{"formula": "CoZr48Si15", "sg": "P1", "xc": "LDA", "magnetic moment [μB per atom]": 0.00}
{"formula": "Si19Te8", "sg": "R3c", "xc": "r2SCANh", "magnetic moment [μB per atom]": 0.00}
{"formula": "NbSbO4", "sg": "P-1", "xc": "r2SCAN", "magnetic moment [μB per atom]": 0.00}
{"formula": "Zn2P2S6", "sg": "R-3", "xc": "r2SCAN+rVV10", "magnetic moment [μB per atom]": 0.00}
{"formula": "Be12Mo", "sg": "I4/mmm", "xc": "r2SCAN", "magnetic moment [μB per atom]": 0.00}
{"formula": "ordered In0.75Ga0.25N", "sg": "P6_3mc", "xc": "r2SCAN", "magnetic moment [μB per atom]": 0.00}
{"formula": "Ti11Li7O24", "sg": "C2/m", "xc": "r2SCAN", "magnetic moment [μB per atom]": 0.00}
{"formula": "Ti2Ca2O5Br2", "sg": "I4/mmm", "xc": "r2SCAN+rVV10", "magnetic moment [μB per atom]": 0.00}
{"formula": "TmMgIn", "sg": "P-62m", "xc": "r2SCAN", "remark": "4f moments left out", "magnetic moment [μB per atom]": 0.00}
{"formula": "CdMg7Ag24F48", "sg": "P-1", "xc": "r2SCAN", "remark": "the magnetic order is undecided", "magnetic moment [μB per atom]": 0.10}
{"formula": "W8PbBa7O32", "sg": "I-4", "xc": "B3LYP", "magnetic moment [μB per atom]": 0.00}
{"formula": "Na4ZrS4", "sg": "P42/nmc", "xc": "r2SCAN+rVV10", "magnetic moment [μB per atom]": 0.00}